freestanding (101)-oriented tetragonal ZrO₂ (P42/nmc) thin film with a thickness of 6 cation layers, indexed on a 3.6 × 3.6 × 5.2 Å cell, with 2 H2O taken up on each face, doped with 1 La for Zr and 1 interstitial H per 45 Å² cell, dopants in the second cation layer by r2SCAN+rVV10 (remark: not checked against measurements) → mean change on doping in the bond vectors of cation layer 1 (counted from the face near the dopants) 0.50 Å, mean change on doping in the bond vectors of cation layer 2 (counted from the face near the dopants) 0.32 Å, mean change on doping in the bond vectors of cation layer 3 (counted from the face near the dopants) 0.11 Å, mean change on doping in the bond vectors of cation layer 4 (counted from the face near the dopants) 0.02 Å, mean change on doping in the bond vectors of cation layer 5 (counted from the face near the dopants) 0.01 Å, mean change on doping in the bond vectors of cation layer 6 (counted from the face near the dopants) 0.01 Å
unsupported 6-cation-layer (100) slab cleaved from ferroelectric o-Hf₀.₅Zr₀.₅O₂ (Pca21), polar axis c, Hf and Zr in alternate planes, 1×2 cell, bare, doped with 1 Ti for Hf per 51 Å² cell, dopants in the second cation layer at the face with the lower vacuum level before doping by r2SCAN+rVV10 (remark: not checked against measurements) → mean change on doping in the bond vectors of cation layer 1 (counted from the face with the higher vacuum level before doping) 0.01 Å, mean change on doping in the bond vectors of cation layer 2 (counted from the face with the higher vacuum level before doping) 0.01 Å, mean change on doping in the bond vectors of cation layer 3 (counted from the face with the higher vacuum level before doping) 0.02 Å, mean change on doping in the bond vectors of cation layer 4 (counted from the face with the higher vacuum level before doping) 0.05 Å, mean change on doping in the bond vectors of cation layer 5 (counted from the face with the higher vacuum level before doping) 0.16 Å, mean change on doping in the bond vectors of cation layer 6 (counted from the face with the higher vacuum level before doping) 0.11 Å
free-standing (-111) slab of monoclinic (P21/c) Hf₀.₅Zr₀.₅O₂ with 6 cation layers, Hf and Zr in alternate planes, bare, doped with 1 Y for Hf and 1 interstitial H per 44 Å² cell, dopants in the second cation layer by r2SCAN+rVV10 (remark: not checked against measurements) → mean change on doping in the bond vectors of cation layer 1 (counted from the face near the dopants) 0.05 Å, mean change on doping in the bond vectors of cation layer 2 (counted from the face near the dopants) 0.13 Å, mean change on doping in the bond vectors of cation layer 3 (counted from the face near the dopants) 0.08 Å, mean change on doping in the bond vectors of cation layer 4 (counted from the face near the dopants) 0.03 Å, mean change on doping in the bond vectors of cation layer 5 (counted from the face near the dopants) 0.01 Å, mean change on doping in the bond vectors of cation layer 6 (counted from the face near the dopants) 0.00 Å
unsupported 6-cation-layer (001) slab cleaved from ferroelectric o-ZrO₂ (Pca21), polar axis c, 1×2 cell, with 2 × (OH⁻ added on the positive face and H⁺ added on the negative face), doped with 1 Si for Zr per 53 Å² cell, dopants in the outermost cation layer at the polarization's negative face by r2SCAN+rVV10 (remark: not checked against measurements) → mean change on doping in the bond vectors of cation layer 1 (counted from the polarization's positive face) 0.00 Å, mean change on doping in the bond vectors of cation layer 2 (counted from the polarization's positive face) 0.01 Å, mean change on doping in the bond vectors of cation layer 3 (counted from the polarization's positive face) 0.02 Å, mean change on doping in the bond vectors of cation layer 4 (counted from the polarization's positive face) 0.06 Å, mean change on doping in the bond vectors of cation layer 5 (counted from the polarization's positive face) 0.23 Å, mean change on doping in the bond vectors of cation layer 6 (counted from the polarization's positive face) 0.47 Å